{"compound": "SiH4 on Si-terminated tetragonal MoSi2(112) with 4.8 preadsorbed Cl atoms per nm²", "system": "lateral cell area: 1.24 nm²", "method": "RPBE//rev-vdW-DF2", "remark": "the same calculation in rev-vdW-DF2 missed its lab check on clean surfaces", "ΔE_ads (negative for stable adsorption) [eV]": 0.23, "change in E_ads with respect to the pristine surface (positive = less strongly bound) [eV]": 0.13}
{"compound": "Mo((CH3)3CN)2(N(CH3)2)2 adsorbed on Mo(321) precovered with 1.8 (CH3)3CN per nm²", "system": "lateral cell area: 1.67 nm²", "method": "rev-vdW-DF2", "remark": "this method missed its lab check on clean surfaces; it may split as it lands", "ΔE_ads (negative for stable adsorption) [eV]": -3.65}
{"compound": "Co(acac)3 adsorbed on Co(0001)", "system": "acac: acetylacetonate", "method": "r2SCAN+rVV10//rev-vdW-DF2", "remark": "the same calculation in rev-vdW-DF2 missed its lab check; its magnetic state may differ from rev-vdW-DF2's", "ΔE_ads (negative for stable adsorption) [eV]": -3.41, "formation energy referenced to solid Co and gas-phase CH4, H2O and H2 [eV]": 14.27}
{"compound": "SiMe4 adsorbed on fluorinated rutile SnO2(110), with 4.7 terminal F and 4.7 bridging F per nm²", "system": "coverage 0.78 per nm², intact", "method": "r2SCAN+rVV10", "remark": "not checked against measurements; the gap nearly closes, so it's sensitive to the cell and method; depends on the slab's thickness; at best metastable, as a reacted form is lower in r2SCAN+rVV10", "binding energy to the surface (negative if bound) [eV]": -0.51}
{"compound": "AlCl3 adsorbed on (111)-oriented, Al/Sc-terminated Al3Sc after prior adsorption of 4.3 N(CH3)2 per nm²", "system": "lateral cell area: 1.16 nm²", "method": "rev-vdW-DF2", "remark": "this method missed its lab check on clean surfaces; the layer rearranges into a higher form than its reference, and a lower one may exist", "ΔE_ads (negative for stable adsorption) [eV]": -1.28}
{"compound": "O2 adsorbed on Rh(211) precovered with 1.7 (EtCp) per nm²", "system": "1.78 nm² cell", "method": "r2SCAN+rVV10//rev-vdW-DF2", "remark": "the same calculation in rev-vdW-DF2 missed its lab check on clean surfaces; it may split as it lands; the slab's lower magnetic state isn't used", "ΔE_ads (negative for stable adsorption) [eV]": -2.28}
{"compound": "O3 on CO-precovered Ru(0001) (9.8 CO/nm²)", "system": "lateral cell area: 1.02 nm²", "method": "RPBE//rev-vdW-DF2", "remark": "the same calculation in rev-vdW-DF2 missed its lab check on clean surfaces; an adsorbed state may be short-lived; it may split as it lands", "ΔE_ads (negative for stable adsorption) [eV]": -1.56}
{"compound": "SiMe3(NMe2) adsorbed on bare Ge(111), with adatoms and rest atoms (2×2)", "system": "intact molecule, surface coverage 0.60 nm^-2", "method": "HSE06-D3//r2SCAN+rVV10", "remark": "the same calculation in r2SCAN+rVV10 missed its lab check", "binding energy to the surface (negative if bound) [eV]": -1.09}
{"compound": "SiH4* on acac-precovered CoSi(100) (mixed Co–Si termination, 2.6 acac ligands/nm²)", "system": "1.56 nm² cell, acac: acetylacetonate", "method": "r2SCAN+rVV10//rev-vdW-DF2", "remark": "the same calculation in rev-vdW-DF2 missed its lab check on clean surfaces; the slab's lower magnetic state isn't used", "ΔE_ads (negative for stable adsorption) [eV]": -0.90}
{"compound": "HBr/Si(111):OH, with each top-layer Si bonded to a single OH", "system": "intact molecule, surface coverage 0.87 nm^-2", "method": "RPBE-D3//r2SCAN+rVV10", "remark": "not checked against measurements; an idealized termination; at best metastable, as a reacted form is lower in r2SCAN+rVV10", "binding energy to the surface (negative if bound) [eV]": -0.20}
{"compound": "Ir(MeCp)(chd) adsorbed on Ir(211) precovered with 5.5 H per nm²", "system": "1.82 nm² cell, chd: 1,3-cyclohexadiene", "method": "optB88-vdW//rev-vdW-DF2", "remark": "the same calculation in rev-vdW-DF2 missed its lab check on clean surfaces; an adsorbate's ring lies on the surface, and has nearly left its metal", "ΔE_ads (negative for stable adsorption) [eV]": -3.42}
{"compound": "Al(C2H5)Cl2 adsorbed on Al-terminated D023-ZrAl3(110)", "method": "r2SCAN+rVV10//rev-vdW-DF2", "remark": "the same calculation in rev-vdW-DF2 missed its lab check", "ΔE_ads (negative for stable adsorption) [eV]": -2.11, "formation energy referenced to solid Al and gas-phase CH4, HCl and H2 [eV]": -2.78}
{"compound": "H2 on α-cristobalite SiO2(101) with 4.9 F/nm²", "system": "intact molecule, surface coverage 0.61 nm^-2", "method": "r2SCAN+rVV10", "remark": "not checked against measurements", "binding energy to the surface (negative if bound) [eV]": -0.07}
{"compound": "CH4 adsorbed on fluorinated wurtzite ZnO(0001), with 5.6 bridging F per nm²", "system": "intact molecule, surface coverage 0.92 nm^-2", "method": "RPBE-D3//r2SCAN+rVV10", "remark": "not checked against measurements; the slab has an unscreened polarization field", "binding energy to the surface (negative if bound) [eV]": -0.37}
{"compound": "Al(CH3)3 adsorbed on the Pt(111) surface", "method": "r2SCAN+rVV10//rev-vdW-DF2", "remark": "the same calculation in rev-vdW-DF2 missed its lab check; a bond is so stretched that an adsorbate may be little more than its pieces", "ΔE_ads (negative for stable adsorption) [eV]": -3.23, "formation energy (reference species: Al(s), CH4(g), H2(g)) [eV]": -1.05}
{"compound": "MoBr4/Mo3Si(110) (Si termination, CH3 precoverage 7.4 nm⁻²)", "system": "lateral cell area: 1.35 nm²", "method": "rev-vdW-DF2", "remark": "this method missed its lab check on clean surfaces; the layer has a lower arrangement that the search missed", "ΔE_ads (negative for stable adsorption) [eV]": -0.45}
{"compound": "AlH(CH3)2 adsorbed on (110)-oriented, Al/Rh-terminated RhAl after prior adsorption of 7.9 CH3 per nm²", "system": "lateral cell area: 1.01 nm²", "method": "optB88-vdW//rev-vdW-DF2", "remark": "the same calculation in rev-vdW-DF2 missed its lab check on clean surfaces", "ΔE_ads (negative for stable adsorption) [eV]": -0.61}